Calculated properties

According to mBJ, ordered In0.5Ga0.25Al0.25N (No. 7) (+1.6% (001) biaxial strain) has a calculated band gap of 1.77 eV.